Relaxed structures from a DFT study of the ligand transfer F* + AlCl(CH3)2 → CH3* + AlFCl(CH3), which hands CH3 to the added Ga atom (originally bonded to 6 F) on GaF3(01-12) with one added GaF3 unit

They can include metastable forms and reference structures, such as a clean host or a free molecule. Learned potentials proposed many of the starting structures, and made any amorphous part.

A slab (AlC2ClF147Ga49H6), relaxed in r2SCAN+rVV10 with the first 56 atoms held:
206
Lattice="14.2072 0 0 0.9766 14.1736 0 0 0 27.5" pbc="T T F"
F 6.819 0.623 6
F 13.922 0.623 6
F 3.511 4.167 6.001
F 10.614 4.166 6
F 7.306 7.71 6
F 14.411 7.71 6
F 3.999 11.253 6
F 11.103 11.253 6
F 2.131 0.551 7.268
F 9.235 0.551 7.268
F 4.355 1.89 7.332
F 11.459 1.89 7.331
F 5.927 4.095 7.269
F 13.031 4.095 7.268
F 1.047 5.433 7.332
F 8.151 5.433 7.331
F 2.62 7.638 7.269
F 9.723 7.638 7.268
F 4.843 8.977 7.332
F 11.947 8.977 7.331
F 6.415 11.182 7.269
F 13.519 11.181 7.269
F 1.536 12.52 7.332
F 8.639 12.52 7.331
Ga 0.254 0.226 7.605
Ga 7.357 0.226 7.605
Ga 4.05 3.77 7.606
Ga 11.153 3.77 7.605
Ga 0.742 7.313 7.606
Ga 7.846 7.313 7.605
Ga 4.538 10.857 7.605
Ga 11.642 10.857 7.605
Ga 3.792 0.278 8.02
Ga 10.896 0.278 8.02
Ga 0.484 3.821 8.02
Ga 7.588 3.821 8.02
Ga 4.28 7.365 8.02
Ga 11.384 7.365 8.02
Ga 0.973 10.908 8.02
Ga 8.076 10.908 8.02
F 7.137 2.047 8.249
F 14.241 2.047 8.249
F 2.252 3.317 8.225
F 9.355 3.317 8.225
F 3.829 5.591 8.25
F 10.933 5.591 8.249
F 6.048 6.86 8.226
F 13.151 6.86 8.225
F 7.626 9.134 8.249
F 14.729 9.134 8.25
F 2.74 10.403 8.225
F 9.844 10.403 8.225
F 4.318 12.678 8.249
F 11.421 12.678 8.249
F 6.536 13.947 8.225
F 13.639 13.947 8.225
F 4.573 3.444 9.464
F 11.676 3.44 9.46
F 1.241 7.005 9.493
F 8.369 6.991 9.463
F 5.07 10.536 9.46
F 12.137 10.565 9.504
F 1.755 14.066 9.46
F 8.852 14.083 9.468
F 3.413 0.881 9.709
F 10.524 0.865 9.715
F 7.211 4.421 9.71
F 14.294 4.435 9.694
F 3.915 7.968 9.709
F 11.026 7.963 9.712
F 7.721 11.514 9.713
F 14.801 11.52 9.701
F 1.002 2.23 10.838
F 2.461 4.419 10.838
F 2.957 11.52 10.826
F 5.762 0.894 10.858
F 12.873 0.879 10.857
F 8.112 2.247 10.877
F 9.562 4.433 10.859
F 4.822 5.781 10.872
F 11.915 5.778 10.858
F 6.263 7.979 10.851
F 13.377 7.967 10.922
F 1.518 9.311 10.889
F 8.607 9.336 10.873
F 10.066 11.535 10.932
F 5.296 12.88 10.875
F 12.405 12.867 10.93
Ga 0.464 0.456 11.208
Ga 7.568 0.471 11.221
Ga 4.267 4.013 11.214
Ga 11.366 4.01 11.208
Ga 8.065 7.56 11.215
Ga 4.755 11.099 11.21
Ga 0.97 7.544 11.286
Ga 11.866 11.09 11.307
Ga 0.712 4.005 11.427
Ga 1.214 11.093 11.442
Ga 4.024 0.478 11.477
Ga 11.125 0.47 11.489
Ga 7.819 4.022 11.48
Ga 4.525 7.561 11.476
Ga 11.619 7.551 11.482
Ga 8.314 11.109 11.488
F 2.213 0.061 11.83
F 9.313 0.063 11.839
F 3.728 2.305 11.838
F 10.83 2.307 11.825
F 6.01 3.597 11.833
F 13.117 3.592 11.825
F 0.429 5.81 11.847
F 7.523 5.849 11.835
F 2.733 7.101 11.814
F 9.805 7.128 11.818
F 4.223 9.392 11.832
F 11.308 9.367 11.846
F 13.639 10.649 11.822
F 6.498 10.69 11.822
F 0.933 12.921 11.844
F 8.001 12.941 11.84
F 0.1 1.099 12.986
F 7.181 1.114 12.987
F 3.882 4.636 12.99
F 11.012 4.649 12.981
F 7.698 8.193 12.985
F 4.378 11.75 12.979
F 0.681 8.114 13.084
F 11.595 11.662 13.102
F 4.545 0.151 13.245
F 11.688 0.183 13.236
F 1.261 3.577 13.167
F 8.352 3.684 13.237
F 5.081 7.221 13.222
F 12.125 7.161 13.227
F 1.825 10.762 13.174
F 8.826 10.765 13.241
F 9.56 1.072 14.429
F 11.976 2.463 14.438
F 6.267 4.587 14.449
F 1.536 5.894 14.375
F 3 8.13 14.393
F 12.435 9.478 14.395
F 5.344 9.55 14.447
F 6.758 11.683 14.444
F 13.943 11.725 14.401
F 2.452 1.044 14.452
F 4.836 2.46 14.51
F 13.401 4.556 14.54
F 8.641 5.988 14.479
F 10.059 8.105 14.48
F 9.117 13.094 14.488
F 2.044 13.079 14.564
Ga 0.659 0.719 14.677
Ga 7.768 0.713 14.674
Ga 11.553 4.236 14.673
Ga 4.474 4.262 14.683
Ga 8.256 7.79 14.68
Ga 4.967 11.339 14.662
Ga 1.238 7.728 14.849
Ga 12.138 11.277 14.883
Ga 1.002 4.188 14.95
Ga 1.469 11.286 14.973
Ga 4.269 0.684 15.102
Ga 11.357 0.701 15.093
Ga 8.065 4.23 15.098
Ga 4.761 7.789 15.077
Ga 11.879 7.776 15.067
Ga 8.566 11.315 15.099
F 13.701 7.278 15.327
F 6.116 0.27 15.382
F 13.245 0.289 15.397
F 7.594 2.385 15.436
F 2.806 3.79 15.363
F 9.911 3.781 15.367
F 4.281 5.939 15.408
F 11.418 5.892 15.437
F 6.608 7.329 15.363
F 0.974 9.518 15.39
F 8.077 9.46 15.434
F 3.3 10.899 15.366
F 10.375 10.866 15.356
F 4.786 13.005 15.435
F 11.859 13.078 15.365
F 0.524 2.418 15.454
F 1.742 7.248 16.625
F 12.76 10.915 16.61
F 3.854 1.223 16.704
F 11.02 1.388 16.657
F 0.713 4.807 16.691
F 7.706 4.792 16.705
F 11.557 8.245 16.719
F 4.445 8.394 16.681
F 1.17 11.795 16.722
F 8.159 11.871 16.7
Al 1.396 6.007 17.85
Ga 13.897 11.595 17.977
F 13.429 13.263 17.992
Cl 3.242 5.198 18.44
H 13.394 7.067 18.494
C 14.183 6.533 19.032
H 0.979 9.711 18.96
H 13.45 9.534 19.288
C 14.282 10.236 19.264
H 13.725 5.652 19.488
H 14.526 7.171 19.849
H 14.427 10.666 20.253

A slab (CF146Ga49H3), relaxed in r2SCAN+rVV10 with the first 56 atoms held:
199
Lattice="14.2072 0 0 0.9766 14.1736 0 0 0 27.5" pbc="T T F"
F 6.819 0.623 6
F 13.922 0.623 6
F 3.511 4.167 6.001
F 10.614 4.166 6
F 7.306 7.71 6
F 14.411 7.71 6
F 3.999 11.253 6
F 11.103 11.253 6
F 2.131 0.551 7.268
F 9.235 0.551 7.268
F 4.355 1.89 7.332
F 11.459 1.89 7.331
F 5.927 4.095 7.269
F 13.031 4.095 7.268
F 1.047 5.433 7.332
F 8.151 5.433 7.331
F 2.62 7.638 7.269
F 9.723 7.638 7.268
F 4.843 8.977 7.332
F 11.947 8.977 7.331
F 6.415 11.182 7.269
F 13.519 11.181 7.269
F 1.536 12.52 7.332
F 8.639 12.52 7.331
Ga 0.254 0.226 7.605
Ga 7.357 0.226 7.605
Ga 4.05 3.77 7.606
Ga 11.153 3.77 7.605
Ga 0.742 7.313 7.606
Ga 7.846 7.313 7.605
Ga 4.538 10.857 7.605
Ga 11.642 10.857 7.605
Ga 3.792 0.278 8.02
Ga 10.896 0.278 8.02
Ga 0.484 3.821 8.02
Ga 7.588 3.821 8.02
Ga 4.28 7.365 8.02
Ga 11.384 7.365 8.02
Ga 0.973 10.908 8.02
Ga 8.076 10.908 8.02
F 7.137 2.047 8.249
F 14.241 2.047 8.249
F 2.252 3.317 8.225
F 9.355 3.317 8.225
F 3.829 5.591 8.25
F 10.933 5.591 8.249
F 6.048 6.86 8.226
F 13.151 6.86 8.225
F 7.626 9.134 8.249
F 14.729 9.134 8.25
F 2.74 10.403 8.225
F 9.844 10.403 8.225
F 4.318 12.678 8.249
F 11.421 12.678 8.249
F 6.536 13.947 8.225
F 13.639 13.947 8.225
F 4.569 3.448 9.467
F 11.675 3.443 9.462
F 1.27 6.981 9.459
F 8.363 6.991 9.465
F 5.067 10.532 9.461
F 12.139 10.562 9.502
F 1.756 14.076 9.465
F 8.852 14.08 9.467
F 3.417 0.88 9.71
F 10.528 0.863 9.716
F 7.211 4.421 9.71
F 14.32 4.42 9.711
F 3.908 7.967 9.711
F 11.01 7.957 9.71
F 7.721 11.511 9.714
F 14.803 11.53 9.698
F 1.52 9.322 10.841
F 2.96 11.52 10.831
F 5.765 0.89 10.858
F 12.878 0.877 10.86
F 1.014 2.239 10.88
F 8.113 2.244 10.876
F 2.46 4.428 10.863
F 9.561 4.43 10.856
F 4.806 5.789 10.878
F 11.915 5.777 10.861
F 6.256 7.974 10.863
F 13.365 7.962 10.851
F 8.605 9.33 10.875
F 10.068 11.527 10.931
F 5.3 12.876 10.875
F 12.408 12.862 10.928
Ga 0.469 0.462 11.217
Ga 7.571 0.467 11.221
Ga 4.264 4.012 11.219
Ga 11.366 4.007 11.214
Ga 0.959 7.553 11.205
Ga 8.064 7.555 11.219
Ga 4.758 11.099 11.211
Ga 11.869 11.088 11.304
Ga 1.217 11.097 11.439
Ga 4.027 0.476 11.478
Ga 11.129 0.467 11.491
Ga 0.717 4.014 11.481
Ga 7.821 4.017 11.479
Ga 11.62 7.546 11.478
Ga 4.515 7.563 11.48
Ga 8.316 11.105 11.487
F 2.219 0.051 11.827
F 9.315 0.055 11.832
F 3.731 2.303 11.843
F 10.83 2.302 11.826
F 6.009 3.599 11.829
F 13.117 3.594 11.827
F 0.431 5.845 11.839
F 7.522 5.845 11.836
F 2.705 7.145 11.829
F 9.807 7.126 11.824
F 4.22 9.393 11.838
F 11.319 9.36 11.843
F 13.645 10.642 11.812
F 6.499 10.683 11.821
F 8.004 12.935 11.839
F 0.939 12.918 11.85
F 0.107 1.089 12.994
F 7.185 1.109 12.985
F 3.894 4.649 12.989
F 10.999 4.643 12.98
F 0.596 8.206 12.973
F 7.688 8.185 12.989
F 4.375 11.737 12.984
F 11.602 11.648 13.1
F 4.552 0.132 13.24
F 11.691 0.175 13.234
F 1.256 3.666 13.236
F 8.351 3.68 13.236
F 5.043 7.228 13.242
F 12.162 7.169 13.223
F 1.816 10.738 13.18
F 8.83 10.754 13.237
F 9.564 1.061 14.414
F 1.564 5.98 14.437
F 12.448 9.464 14.391
F 6.759 11.661 14.423
F 13.949 11.687 14.407
F 2.461 1.013 14.455
F 4.841 2.441 14.484
F 11.975 2.452 14.46
F 6.265 4.568 14.457
F 13.385 4.575 14.45
F 8.638 5.986 14.479
F 2.959 8.121 14.463
F 10.066 8.1 14.456
F 5.327 9.534 14.491
F 9.122 13.083 14.482
F 2.037 13.069 14.586
Ga 0.658 0.721 14.693
Ga 7.777 0.705 14.671
Ga 4.467 4.242 14.678
Ga 11.576 4.238 14.671
Ga 1.162 7.77 14.652
Ga 8.264 7.785 14.68
Ga 4.969 11.334 14.666
Ga 12.135 11.263 14.886
Ga 1.474 11.279 14.986
Ga 4.274 0.678 15.096
Ga 11.36 0.691 15.097
Ga 0.97 4.235 15.09
Ga 8.074 4.22 15.098
Ga 4.766 7.762 15.102
Ga 11.879 7.768 15.071
Ga 8.566 11.31 15.093
F 6.125 0.259 15.373
F 13.235 0.26 15.393
F 7.608 2.376 15.439
F 2.824 3.791 15.374
F 9.926 3.796 15.364
F 4.303 5.918 15.44
F 11.428 5.909 15.424
F 6.612 7.33 15.375
F 13.751 7.327 15.377
F 1.009 9.469 15.414
F 8.085 9.451 15.436
F 3.299 10.892 15.369
F 10.372 10.85 15.352
F 4.799 12.993 15.444
F 11.861 13.061 15.355
F 0.519 2.391 15.455
F 12.751 10.888 16.608
F 3.888 1.218 16.705
F 10.983 1.345 16.664
F 0.642 4.836 16.691
F 7.709 4.787 16.703
F 4.389 8.334 16.706
F 11.539 8.26 16.708
F 1.165 11.732 16.742
F 8.134 11.867 16.687
Ga 13.885 11.523 18.001
F 13.443 13.197 18.03
H 0.916 9.576 18.94
H 13.379 9.439 19.246
C 14.23 10.119 19.25
H 14.379 10.518 20.251
